Q: What does DD-PBE0 on HSE06 geometries give for the complex formed by antisite silicon on the nitrogen sublattice and hydrogen at an interstitial site in beta-Si₃N₄ (charge -1, spin 1/2, on the N site with 3 Si at a mean 1.74 Å, about C1 symmetry, nucleus: N with 3 Si at 1.71 to 1.77 Å, 3.26 Å from the atom with the most spin) (remark: this charge is never the stable one)?
A: The isotropic ¹⁴N hyperfine coupling a is 14.3 MHz, the axial ¹⁴N hyperfine coupling b (A∥ = a + 2b) is 1.19 MHz, the quadrupole coupling eQVzz/h of ¹⁴N is -2.12 MHz and the net spin on the atom (in its Voronoi cell) is 0.032 electrons.

Task: estimate the r2SCAN on HSE06 geometries result for substitutional nickel on the gallium site in wurtzite GaN (charge -1, spin 1, about C1 symmetry, nucleus: N with 3 Ga at 1.90 to 1.92 Å and 1 Ni at 2.01 Å, 2.01 Å from the atom with the most spin, the higher in isotropic coupling's size of 2 such) (remark: in a test radical the isotropic part was over 25% off the all-electron value).
Answer: isotropic ¹⁴N hyperfine coupling a 9.72 MHz and axial ¹⁴N hyperfine coupling b (A∥ = a + 2b) 2.16 MHz

Q: What does r2SCAN on HSE06 geometries give for an aluminum–nitrogen divacancy in 2H-AlN (charge -1, spin 1/2, about Cs symmetry, nucleus: N with 4 Al at 1.85 to 1.91 Å, 1.85 Å from the atom with the most spin, mean of 2 alike, the higher in isotropic coupling's size of 2 such) (remark: in a test radical the isotropic part was over 25% off the all-electron value)?
A: The isotropic ¹⁴N hyperfine coupling a is 8.39 MHz and the axial ¹⁴N hyperfine coupling b (A∥ = a + 2b) is 1.89 MHz.